compound  space group  system  method  remark  result
reaction Zr(CH3O)(MeCp)2(CH3)* + H* → Zr(MeCp)2(CH3)* + CH3OH* on Si-terminated ZrSi2(021) (axes c < a < b)  -  -  optB88-vdW//rev-vdW-DF2  the same calculation in rev-vdW-DF2 missed its lab check; only an estimate, as no saddle converged  activation barrier from the separately adsorbed reactants 2.11 eV
diffusion of the pair of substitutional C and a vacancy on Si sites along the (131) twin boundary in C54 TiSi2  -  with a the shortest axis and c the longest  PBEsol  not checked against measurements  segregation energy from the same defect in bulk TiSi2 (negative if bound) -1.49 eV
an extra Ge atom in organosilicate glass (SiCOH) with CH2 as a quarter of its bridges  -  charge 0, mean over cells' lowest sites  r2SCAN  this method missed its lab check; the glass is a bond-switching model  distance from Ge to its nearest atom 1.57 Å
GeSe glass  -  reaction Ge-Se + NH3 → Ge-NH2 + H-Se of one molecule with one Ge-Se bond, at one 2.51 Å bond picked for a low product, with the attacked Ge bonded to 3 Se, and the leaving Se to 2 Ge at an angle of 101° to the bond  r2SCAN+rVV10  this method missed its lab check on reaction energies; a learned potential made the glass; other bonds change too; the attacked bond doesn't fully break  free energy of reaction (each gas at 1 bar, 25 °C) 1.05 eV; free energy of reaction (each gas at 1 bar, 400 °C) 1.65 eV; free energy of reaction (each gas at 1 bar, 900 °C) 2.39 eV
acidic Mo–O hydrolysis (cluster: MoO₂(OH)-OMoO₂OH, model for: MoO₃, etchant: aq. H₃O⁺)  -  4 further explicit waters, etchant at 1 mol/L, hydrolysis  PBE0-D3(BJ)/SMD//B3LYP-D4  this method missed its lab check; the change with temperature is unreliable; the metal has fewer neighbors than in many solids, so may react far more easily than its film; the metal may hold too few waters; ωB97M-V's barriers on metals are below measured ones; forms with a further bridge, which can be much lower, were left out  log10 of the Eyring rate per bond in s⁻¹ (80 °C, 1 mol/L of etchant) 1.4; log10 of the Eyring rate per bond in s⁻¹ (160 °C, 1 mol/L of etchant) 1.5
InGaZnO₄ in the amorphous phase  -  metal atom (of those within 4 Å) whose 1s level changes most at interstitial H (charge +1)  r2SCAN  such values missed their lab check, which had only other elements; a learned potential made the glass; some sites include a lasting rearrangement of the glass  size of the quadrupole coupling C_Q of ¹¹⁵In (mean over 13 sites where that is In) 226 MHz; size of the quadrupole coupling C_Q of ¹¹⁵In (lowest of 13 sites where that is In) 53 MHz; size of the quadrupole coupling C_Q of ¹¹⁵In (highest of 13 sites where that is In) 338 MHz; scatter (1σ) of the size of the quadrupole coupling C_Q of ¹¹⁵In (over 13 sites where that is In) 73 MHz; size of the quadrupole coupling C_Q of ¹¹⁵In (mean over the 6 sites where it's bonded to 6 O) 200 MHz
gaseous Hf(OEt)  -  name: ethoxohafnium  G0W0@ωB97X-D3(BJ)//ωB97X-D3(BJ)  not checked against measurements  binding energy of occupied level 1 (counted from the highest, with levels of like energy grouped) 5.9 eV; binding energy of occupied level 2 (counted from the highest, with levels of like energy grouped) 6.4 eV; binding energy of occupied level 3 (counted from the highest, with levels of like energy grouped) 7.0 eV; binding energy of occupied level 4 (counted from the highest, with levels of like energy grouped) 11.1 eV; binding energy of occupied level 5 (counted from the highest, with levels of like energy grouped) 13.7 eV; binding energy of occupied level 6 (counted from the highest, with levels of like energy grouped) 14.7 eV
Cr_Rh at the Σ3 (111)[11̄0] STGB in CsCl-type RhAl  -  one solute atom per 0.61 nm²  r2SCAN  not checked against measurements  segregation energy from a substitutional site in bulk RhAl (negative if bound) (most stable site) -0.46 eV
interstitially incorporated Rh in amorphous Na₂Si₂O₅  -  charge +1, mean over cells' lowest sites  r2SCAN  this method missed its lab check; a learned potential made the glass  distance from Rh to its nearest atom 2.04 Å
gas-phase dissociative ionization e⁻ + HfCl2(NMe2)2 → HfCl2(NMe2) + NMe2⁺ (rearranged) + 2 e⁻  -  -  ωB97M-V//ωB97X-D3(BJ)  not checked against measurements  thermochemical threshold energy at 0 K 9.91 eV
4H-SiC  P63mc  Be on Si's site next to Ga on Si's site, in its lowest form at each charge  DD-r2SCAN  the spin is unsure; not checked against measurements  relaxation volume (charge -1, Fermi level at the valence band top) 4.1 Å³; relaxation volume (charge -1, Fermi level at the conduction band bottom) 3.7 Å³; slope of the formation energy with tensile biaxial strain in the (001) plane (charge -1, Fermi level at the valence band top) -25 meV/%; slope of the formation energy with tensile strain under uniaxial stress along [100] (charge -1, Fermi level at the valence band top, minimum over orientations) -54 meV/%; slope of the formation energy with tensile strain under uniaxial stress along [100] (charge -1, Fermi level at the valence band top, maximum over orientations) 67 meV/%
AlN  -  vacancy-Y pair (VAl–YAl), charge -1, spin 1, about Cs symmetry, nucleus: Y with 5 N at 2.10 to 2.59 Å, part of the defect, 4.19 Å from the atom with the most spin  HSE06  the isotropic part lacks core polarization  principal ⁸⁹Y hyperfine value (smallest in size) 0.05 MHz; principal ⁸⁹Y hyperfine value (middle in size) 1.38 MHz; principal ⁸⁹Y hyperfine value (largest in size) 1.57 MHz
gas-phase formation of Ti(HCOO)Cl₃ and CH₄ from Ti(CH₃)Cl₃ and HCOOH by protonolysis  -  -  transition-state theory with Eckart tunneling on ωB97M-V//ωB97X-D3(BJ)  this method missed its lab check on rates  log10 of the reaction probability per collision (100 °C, high-pressure limit) -10.6; log10 of the reaction probability per collision (200 °C, high-pressure limit) -9.7; log10 of the reaction probability per collision (300 °C, high-pressure limit) -9.1; log10 of the reaction probability per collision (400 °C, high-pressure limit) -8.6
initial intermediate of aqueous F⁻ cleavage of the Si-N bond in Si(OH)₃-NHSiH₃, a cluster model for silicon nitride  -  6 further explicit waters, etchant at 1 mol/L, associative path; at this point: adduct  ωB97M-V/SMD//B3LYP-D4  -  Si-N Wiberg bond order (bond to the leaving group) 0.74; intrinsic atomic orbital charge on the central Si 1.85 e; intrinsic atomic orbital charge on the leaving N -1.19 e; Si-F Wiberg bond order (new bond) 0.42
ZrSiO₄  I4₁/amd, tetragonal  vacancy-F pair (VZr–FO), charge 0, spin 1/2, about C1 symmetry  HSE06  this charge is never the stable one  net spin on all the F atoms 0.00 electrons; net spin on all the O atoms 1.01 electrons; net spin on all the Si atoms -0.01 electrons; net spin on all the Zr atoms -0.01 electrons
gaseous BCl2(NEtMe)  -  name: dichloro(ethylmethylamino)borane  binary-encounter-Bethe (BEB) theory on G0W0 levels//ωB97X-D3(BJ)  not checked against measurements  total electron-impact ionization cross section at 10 eV 0.0240 Å²; total electron-impact ionization cross section at 12 eV 0.388 Å²; total electron-impact ionization cross section at 15 eV 2.27 Å²; total electron-impact ionization cross section at 20 eV 6.71 Å²; total electron-impact ionization cross section at 30 eV 13.1 Å²; total electron-impact ionization cross section at 50 eV 18.4 Å²
the reaction MoCp(CO)2(NO)* → Mo(CO)2(NO)* + (Cp)* on Mo(110) precovered with 9.1 NH per nm²  -  1.75 nm² cell  harmonic transition-state theory on RPBE//rev-vdW-DF2  the layer has a lower arrangement that the search missed; the layer rearranges into a higher form than its reference, and a lower one may exist; a lower path may have been missed; DFT didn't follow the whole path; may be too fast, as any rise to the separated fragments isn't counted  log10 of the forward rate constant in s⁻¹ (200 °C) -28.5; log10 of the forward rate constant in s⁻¹ (300 °C) -20.8; log10 of the forward rate constant in s⁻¹ (400 °C) -15.4; log10 of the reaction probability per collision from the gas (300 °C, if the layer doesn't block it) -23.0
H-terminated Si₀.₅Ge₀.₅(100)-(2×1) with one H per dimer atom  -  etch step (*Ge)(*Si)(*SiH)GeF + HF(g) → (*Si)(*SiH)GeF2 + *GeH (HF breaking the Ge-Ge back bond), at the Ge that starts bonded to F at 1.77, Si at 2.40, Si at 2.47 and Ge at 2.44 Å, whose 2.44 Å bond breaks, 1.22 nm² cell  RPBE//r2SCAN+rVV10  not checked against measurements; one random arrangement of the alloy  adsorption energy before reaction (negative if bound) -0.21 eV; reaction energy (from the separated reactants to the product) 0.56 eV
gas-phase formation of Ir(NH₂)₂F₄ and HF from Ir(NH₂)F₅ and NH₃ by protonolysis  -  -  PBE0-D3(BJ)//ωB97X-D3(BJ)  the same calculation in ωB97M-V missed its lab check on transition metals' reaction enthalpies; strong spin-orbit coupling is left out  reaction enthalpy at 298 K -75.0 kJ/mol
orthorhombic PbZrO₃  -  Zr-site Ag (AgZr)  HSE06  -  zero phonon line (electron capture at charge -2) 2.94 eV; relaxation energy (electron capture at charge -2) 1.36 eV; mean phonon energy (electron capture at charge -2) 54 meV; classical barrier to nonradiative capture (electron capture at charge -2) 0.46 eV; emission peak if radiative (electron capture at charge -2) 1.58 eV; emission width at 300 K (electron capture at charge -2) 0.72 eV
pristine titanium (0001) substrate  -  surface Ti atom (bonded to H and 10 Ti, and to O and C of the adsorbate; 0.1 Å above the adsorbate-free surface's top heavy atom) beside reacted acetylacetone (enol) (split into C5H7O (on Ti), O (on Ti) and H (on Ti)), coverage 0.84 per nm²  PBEsol ΔSCF on r2SCAN+rVV10 geometries  its lab check passed, but had no case like this; other products may be lower  core-level Ti 2p3/2 binding energy (from the Fermi level, calibrated to one measured line) 453.93 eV; core-level Ti 2p3/2 binding-energy shift (relative to the substrate's own line) 0.19 eV
wurtzite BeO  P63mc  Li on Be's site next to Li on Be's site, in its lowest form at each charge  r2SCAN  not checked against measurements  lowest principal value of the elastic dipole (positive if it expands the crystal) (charge -1, Fermi level at the valence band top) 3.6 eV; middle principal value of the elastic dipole (positive if it expands the crystal) (charge -1, Fermi level at the valence band top) 18.1 eV; highest principal value of the elastic dipole (positive if it expands the crystal) (charge -1, Fermi level at the valence band top) 18.5 eV
(111)-oriented CoSi₂ with a bare surface ending in the atomic planes Si, Co, Si  -  O atom (in O3Ru; bonded to Ru, and to Si of the surface; O-Ru 2.10 Å, O-surface Si 1.58 Å) of reacted RuO4 (split into O3Ru (on Co and Si) and O (on Co and Si)), coverage 0.91 per nm²  r2SCAN ΔSCF on r2SCAN+rVV10 geometries  its lab check passed, but had no case like this; other products may be lower  core-level O 1s binding energy (from the Fermi level, calibrated to one measured line) 528.89 eV
atomic H adsorbed on Ru(10-15) precovered with 1.8 chd per nm²  -  1.69 nm² cell, chd: 1,3-cyclohexadiene  rev-vdW-DF2  this method missed its lab check on clean surfaces  formation energy (against H2(g)) -0.64 eV
pristine rhodium (111) substrate  -  F atom (bonded to 3 Rh of the surface; one of 2 alike) of the adsorbed product of the step WF5* → WF4* + F* (earlier: WF6 dissociates at its bond to F), coverage 1.01 per nm²  r2SCAN ΔSCF on r2SCAN+rVV10 geometries  not checked against measurements; the product may have lower forms  core-level F 1s binding-energy shift (relative to F bonded to W in gaseous WF6, after adding the adsorbate-free surface's work function) -5.61 eV; initial-state part of the F 1s shift (relative to F bonded to W in gaseous WF6, after adding the adsorbate-free surface's work function) -1.84 eV; final-state (screening) part of the F 1s shift (relative to F bonded to W in gaseous WF6, after adding the adsorbate-free surface's work function) -3.77 eV
amorphous In-Ga oxide (In:Ga = 1:2)  -  Ga atom (neighbours O at 1.85, 1.91, 1.99 and 2.07 Å; nearest metal Ga at 2.63 Å; 1.87 Å from the defect) with the most spin in its sphere at an O vacancy holding one H (charge 0; as H on metal; the missing O was bonded to 3 Ga; nearest metals Ga at 1.6 Å, Ga at 1.9 Å, Ga at 2.3 Å, In at 3.3 Å and In at 3.7 Å)  r2SCAN  not checked against measurements; a learned potential made the glass; it may ionize in a larger cell; this method's Ga and In couplings were 30 to 70% too small in two measured radicals; the isotropic part lacks core polarization; this form is never the stable one in HSE06  isotropic ⁶⁹Ga hyperfine coupling 1811 MHz; principal ⁶⁹Ga hyperfine value (smallest in size) 1757 MHz; principal ⁶⁹Ga hyperfine value (middle in size) 1759 MHz; principal ⁶⁹Ga hyperfine value (largest in size) 1917 MHz
WC  P6̄m2, hexagonal  vacancy-mediated migration of Os, on W's site, paired with a vacancy of W  PBEsol on r2SCAN geometries  not checked against measurements; activation energies built on it missed their lab check  migration barrier (along [001]) 4.36 eV; upper bound on the migration barrier (in all three dimensions) 4.84 eV; top of the highest hop in which the guest moves (above the lowest guest-vacancy pair) 3.13 eV
the aqueous oxidation of the Ge-Ge bond of GeH2(GeH3)-GeH3 (a cluster model of germanium) by H2O2  -  2 further explicit waters, etchant at 1 mol/L, one-step oxidation  PBE0-D3(BJ)/SMD//B3LYP-D4  this method missed its lab check; the change with temperature is unreliable; another saddle is lower in this method; ωB97M-V's barriers for Ge and SiGe are far above those from measured etch rates  log10 of the Eyring rate per bond in s⁻¹ (80 °C, 1 mol/L of etchant) -12.1
GaAs  -  Si-N pair (SiGa–NAs), charge -1, Cs symmetry, local vibrational mode: the 3rd highest of 5  HSE06 at r2SCAN's lattice  -  harmonic wavenumber (64-site cell, one k-point) 349 cm-1
amorphous Ga-Zn oxide (Ga:Zn = 1:2)  -  O atom (bonded to 2 Ga and 2 Zn at 1.92 to 2.07 Å), defect-free, quenched sample 7  r2SCAN with semicore states  such values missed their lab check; a learned potential made the glass  quadrupole coupling C_Q of ¹⁷O -2.67 MHz
Fe  Im3̄m, cubic  in shear on (112) along [11-1], other stresses relaxed  r2SCAN  not checked against measurements; functionals differ widely for this metal; in PBEsol an instability sets in before the peak  engineering shear strain at the peak stress 35 %
gas-phase reaction Hf(NEtMe)(OMe)3 → HfH(OMe)3 + MeN=CHMe  -  -  transition-state theory on r2SCAN-D4//PBE0-D3(BJ)  not checked against measurements; the saddle lies below the separated products  log10 of the high-pressure rate constant in s⁻¹ (300 °C) -1.9; log10 of the high-pressure rate constant in s⁻¹ (400 °C) 0.4